DFT-PBEsol gives the (11-20) PbSiGe2 surface (R3m) (10.4 Å film) a surface energy of 0.7 J/m2.
DFT (LDA) predicts that the (11-20) surface of TaSi2C3 (P3m1) (6.3 Å film) (remark: doubtful: it includes the strain energy of another functional's geometry) has a surface energy of 2.5 J/m2.
DFT (LDA) predicts that the (10-10) ordered In0.5Al0.5As surface (P-3m1) (13.3 Å film) (remark: doubtful: it includes the strain energy of another functional's geometry) has a surface energy of 0.8 J/m2.
AM05 gives the (10-10) Al6As5P surface (P31m) (12.0 Å film) (remark: doubtful: it includes the strain energy of another functional's geometry) a surface energy of 0.7 J/m2.
DFT-PBEsol gives the (100) AlGa2P3 surface (I-4m2) (5.8 Å film) a surface energy of 1.0 J/m2.
DFT-PBE gives the (010) surface of Mg2CdHgTe4 (Cm) (11.7 Å film) a surface energy of 0.2 J/m2.
DFT-PBE gives the (11-20) surface of PtPdSi4 (R-3m) (6.5 Å film) a surface energy of 0.8 J/m2.
SevenNet-0 (machine-learned potential) predicts that the (10-10) Co2Rh surface (P-3m1) (4.5 Å film) has a surface energy of 2.2 J/m2.